Computed values

According to r²SCAN on HSE06 geometries, Sn on Hf's site next to interstitial O in monoclinic HfO2 (P21/c) (charge +1, spin 1/2, about C1 symmetry, nucleus: O with 1 O at 1.37 Å and 2 Hf at 2.16 to 2.55 Å, part of the defect and with the most spin) (remark: in a test radical the isotropic part was over 25% off the all-electron value) has a ¹⁷O Fermi contact term of -69.8 MHz and an axial component of the ¹⁷O hyperfine tensor, (A∥ − A_iso)/2 of -93.2 MHz. At the PBEsol on HSE06 geometries level, substitutional Y on the Hf site adjacent to substitutional Mg on the Hf site in ordered Hf0.5Zr0.5O2 (No. 7) (polar orthorhombic phase, Hf and Zr in alternate (001) planes, charge 0, spin 1/2, about C1 symmetry, nucleus: O with 2 Zr at 2.03 to 2.06 Å and 1 Y at 2.25 Å, 2.66 Å from the atom with the most spin) (remark: a lower, rearranged state exists) shows a ¹⁷O Fermi contact term of -4.54 MHz, an axial component of the ¹⁷O hyperfine tensor, (A∥ − A_iso)/2 of -6.73 MHz, an oxygen-17 quadrupole coupling constant (QCC) of 0.95 MHz and a Voronoi spin population of the atom of 0.042 electrons. According to HSE06, Mg on Al's site next to Si on Al's site in alpha-Al2O3 (R-3c) (charge -1, spin 1/2, about C1 symmetry, nucleus: O with 3 Al at 1.79 to 1.92 Å, 2.32 Å from the atom with the most spin) (remark: this charge is never the stable one) has a ¹⁷O Fermi contact term of -91.1 MHz, an axial component of the ¹⁷O hyperfine tensor, (A∥ − A_iso)/2 of -11.2 MHz, an oxygen-17 quadrupole coupling constant (QCC) of 2.37 MHz, an asymmetry parameter η of 0.65, a Voronoi spin population of the atom of 0.081 electrons and a s contribution to the site's PAW-sphere spin magnetisation of 0.010 electrons. According to r²SCAN on HSE06 geometries, substitutional Y on the Zr site adjacent to substitutional N on the O site in monoclinic zirconium oxide (No. 14) (charge +1, spin 1/2, on the O site with 3 Zr at a mean 2.09 Å, about C1 symmetry, nucleus: O with 1 N at 1.38 Å and 3 Zr at 2.29 to 2.32 Å, 1.38 Å from the atom with the most spin) (remark: in a test radical the isotropic part was over 25% off the all-electron value) has a ¹⁷O Fermi contact term of -24.3 MHz and an axial component of the ¹⁷O hyperfine tensor, (A∥ − A_iso)/2 of -22.8 MHz.